Q: What does r2SCAN give for magnesium substituted for germanium or silicon at the interface of Ge grown on Si(001) (sheet concentration of 1.69×10¹⁴ atoms/cm²)?
A: The E(Ge site, 2nd atomic layer of Ge) − E(main interface site) is 0.00 eV and the relative energy when substituting for Ge in the bulk-like region of Ge (main interface site = 0) is -0.08 eV.

Q: What does r2SCAN give for fluorine in an interstitial site at the 4H-SiC(0001)/TiN(111) interface (sheet concentration of 3.05×10¹⁴ atoms/cm²) (remark: the contact is strongly strained; an idealized interface; this method failed its lab check on Si and Ge)?
A: The relative energy of the interstitial in the interior of 4H-SiC (main interface site = 0) is 1.67 eV, the energy difference, interfacial interstitial minus principal interface site is 0.00 eV and the ΔE (interstitial in TiN interior minus main interface site) is 1.18 eV.

Q: What does r2SCAN give for CoSi2/Si(001) contact with a half-occupied Co interface layer and B dopant atoms on interfacial Si sites (sheet concentration of 1.69×10¹⁴ atoms/cm²) (remark: another sort of site lies lower; the contact is strongly strained; an idealized interface; this method failed its lab check)?
A: The relative energy when substituting for Si in the bulk-like region of Si (main interface site = 0) is 0.25 eV, the ΔE (substituting for Si in Si atomic layer 7, with respect to the main interfacial site) is 0.19 eV, the relative energy (Si site in the 3rd Si atomic layer vs. main interface site) is 0.12 eV, the E(Si site, 2nd atomic layer of Si) − E(main interface site) is 0.00 eV, the energy difference ΔE for Si-site substitution in the first Si atomic layer, measured from the main interface site is 0.18 eV and the energy at the Co site in bulk CoSi2 relative to the main interface site is -0.32 eV.

Task: estimate the r2SCAN result for Se in place of Si at the interface of SiO2 on Si(001), abrupt model (1.69×10¹⁴ per cm²) (remark: another sort of site lies lower; energies inside the oxide are probably several eV too high; a lone dopant may differ; an idealized interface; this method failed its lab check).
Answer: relative energy when substituting for Si in the bulk-like region of Si (main interface site = 0) 0.73 eV, E(Si site, 6th atomic layer of Si) − E(main interface site) 0.79 eV, relative energy (Si site in the 3rd Si atomic layer vs. main interface site) 0.22 eV, E(Si site, 2nd atomic layer of Si) − E(main interface site) 0.00 eV, energy difference ΔE for Si-site substitution in the first Si atomic layer, measured from the main interface site 3.18 eV and relative defect energy of X_O in the interface, referred to the main interface site -0.95 eV

Q: What does r2SCAN give for Ga in place of Si at the interface of SiO2 on Si(001), model with a dimer (1.69×10¹⁴ per cm²) (remark: a nearly equal site gives another shift; energies inside the insulator are largely the cost of charging the slab; an idealized interface; this method failed its lab check)?
A: The relative energy when substituting for Si in the bulk-like region of Si (main interface site = 0) is 0.05 eV, the E(Si site, 6th atomic layer of Si) − E(main interface site) is 0.04 eV, the relative energy (Si site in the 3rd Si atomic layer vs. main interface site) is 0.00 eV, the E(Si site, 2nd atomic layer of Si) − E(main interface site) is 0.03 eV, the energy difference ΔE for Si-site substitution in the first Si atomic layer, measured from the main interface site is 0.46 eV and the energy at the Si site in bulk SiO2 relative to the main interface site is 4.63 eV.

Task: estimate the r2SCAN result for Te replacing Ge or Si at the interface between Si0.75Ge0.25 and the Si(110) substrate (sheet concentration of 1.19×10¹⁴ atoms/cm²) (remark: the alloy is an ordered stand-in).
Answer: relative energy when substituting for Si in the bulk-like region of Si (main interface site = 0) 0.05 eV, energy change on moving the impurity from the main interface site to a lattice site in the fifth silicon atomic layer 0.06 eV, relative energy (Si site in the 3rd Si atomic layer vs. main interface site) 0.06 eV, E(Si site, 2nd atomic layer of Si) − E(main interface site) 0.06 eV, energy difference ΔE for Si-site substitution in the first Si atomic layer, measured from the main interface site 0.04 eV and energy on the Ge site in the first atomic layer of Si0.75Ge0.25 relative to the main interface site 0.00 eV

Task: estimate the r2SCAN result for Be replacing Ge or Si at the interface between Si0.75Ge0.25 and the Si(110) substrate (sheet concentration of 1.19×10¹⁴ atoms/cm²) (remark: the alloy is an ordered stand-in).
Answer: relative energy when substituting for Si in the bulk-like region of Si (main interface site = 0) 0.27 eV, energy change on moving the impurity from the main interface site to a lattice site in the fifth silicon atomic layer 0.27 eV, relative energy (Si site in the 3rd Si atomic layer vs. main interface site) 0.25 eV, energy difference ΔE for Si-site substitution in the first Si atomic layer, measured from the main interface site 0.09 eV, energy on the Ge site in the first atomic layer of Si0.75Ge0.25 relative to the main interface site 0.08 eV and energy on the Si site in the first atomic layer of Si0.75Ge0.25 relative to the main interface site 0.04 eV

Q: What does HSE06 give for carbon replacing germanium at the interface between TiGe2(010) and Ge(001) (sheet concentration of 1.24×10¹⁴ atoms/cm²) (remark: another sort of site lies lower; the contact is strongly strained; an idealized interface; the same calculation in r2SCAN failed its lab check)?
A: The relative energy when substituting for Ge in the bulk-like region of Ge (main interface site = 0) is 1.92 eV, the relative energy (Ge site in the 3rd Ge atomic layer vs. main interface site) is 1.23 eV, the energy on the Ge site in the first atomic layer of TiGe2 relative to the main interface site is 0.00 eV and the energy at the Ge site in bulk TiGe2 relative to the main interface site is 2.98 eV.

Q: What does HSE06 give for H interstitial at the CoSi2(001)/Si(001) interface with half an atomic plane of Co (sheet concentration of 1.69×10¹⁴ atoms/cm²) (remark: the contact is strongly strained; an idealized interface; the same calculation in r2SCAN failed its lab check)?
A: The energy of an interstitial in bulk Si relative to the main interface site is 2.09 eV, the energy difference, interfacial interstitial minus principal interface site is 0.00 eV and the ΔE (interstitial in CoSi2 interior minus main interface site) is 0.95 eV.

Task: estimate the HSE06 result for Mo(110) contact on 4H-SiC(0001) with Si replaced by B at the interface (sheet concentration of 1.22×10¹⁴ atoms/cm²) (remark: a lone dopant may differ; an idealized interface; the same calculation in r2SCAN failed its lab check on Si and Ge).
Answer: substitutional site energy on the Si site in the interior of 4H-SiC, relative to the main interface site 1.42 eV, relative energy of the substitutional impurity on the Si site in the third atomic layer of 4H-SiC, referenced to the main interface site 0.30 eV and Si-substitutional impurity energy in the first 4H-SiC atomic layer at the interface, with the main interface site as zero 0.00 eV

Task: estimate the r2SCAN result for fluorine in an interstitial site at the 4H-SiC(000-1)/TiC(111) interface (sheet concentration of 3.05×10¹⁴ atoms/cm²) (remark: a lone dopant may differ; an idealized interface; this method failed its lab check on Si and Ge).
Answer: relative energy of the interstitial in the interior of 4H-SiC (main interface site = 0) 1.76 eV, energy difference, interfacial interstitial minus principal interface site 0.00 eV and ΔE (interstitial in TiC interior minus main interface site) 0.14 eV

Task: estimate the r2SCAN result for TiN(001)/Si(001) interface with W substituted for Ti (sheet concentration of 1.35×10¹⁴ atoms/cm²) (remark: the contact is strongly strained; an idealized interface; this method failed its lab check).
Answer: energy on the Ti site in the first atomic layer of TiN relative to the main interface site 0.00 eV and energy at the Ti site in bulk TiN relative to the main interface site 0.93 eV

Task: estimate the r2SCAN result for B substituting for Si at the Ti(0001)/4H-SiC(0001) interface (sheet concentration of 3.05×10¹⁴ atoms/cm²) (remark: a lone dopant may differ; an idealized interface; this method failed its lab check on Si and Ge).
Answer: substitutional site energy on the Si site in the interior of 4H-SiC, relative to the main interface site 2.04 eV, energy of the impurity substituting for Si in the fifth atomic layer of 4H-SiC, relative to the main interface site 1.60 eV, relative energy of the substitutional impurity on the Si site in the third atomic layer of 4H-SiC, referenced to the main interface site 1.18 eV and Si-substitutional impurity energy in the first 4H-SiC atomic layer at the interface, with the main interface site as zero 0.00 eV

Q: What does HSE06 give for As in place of Ge or Si at the interface of CoSi2(001) on Si0.5Ge0.5(001) (1.62×10¹⁴ per cm²) (remark: a nearly equal site gives another shift; the contact is strongly strained; an idealized interface; the same calculation in r2SCAN failed its lab check)?
A: The energy at the Ge site in bulk Si0.5Ge0.5 relative to the main interface site is 0.85 eV, the relative energy ΔE at the substitutional Si site in the third atomic layer of Si0.5Ge0.5 (main interface site taken as zero) is 0.47 eV, the energy on the Ge site in the first atomic layer of Si0.5Ge0.5 relative to the main interface site is 0.02 eV, the energy on the Si site in the first atomic layer of CoSi2 relative to the main interface site is 0.00 eV and the energy at the Si site in bulk CoSi2 relative to the main interface site is 0.54 eV.

Task: estimate the HSE06 result for interstitial fluorine at the interface between C49-TiSi2(131) and Si(111) (sheet concentration of 1.3×10¹⁴ atoms/cm²) (remark: another sort of site lies lower; a lone dopant may differ; an idealized interface; the same calculation in r2SCAN failed its lab check).
Answer: energy of an interstitial in bulk Si relative to the main interface site 1.58 eV, energy difference, interfacial interstitial minus principal interface site 0.00 eV, relative defect energy of X_Si in the interface, referred to the main interface site 0.11 eV and E(interstitial, C49-TiSi2 interior) − E(main interface site) 3.93 eV

Q: What does r2SCAN give for abrupt SiO2/Si(110) interface containing interstitial hydrogen (sheet concentration of 1.59×10¹⁴ atoms/cm²) (remark: another sort of site lies lower; a nearly equal site gives another shift; energies inside the oxide are probably several eV too high; an idealized interface; this method failed its lab check)?
A: The energy of an interstitial in bulk Si relative to the main interface site is 0.22 eV, the energy difference, interfacial interstitial minus principal interface site is 0.00 eV, the relative defect energy of X_O in the interface, referred to the main interface site is -1.22 eV, the energy at the O site in bulk SiO2 relative to the main interface site is 0.81 eV and the ΔE (interstitial in SiO2 interior minus main interface site) is 0.87 eV.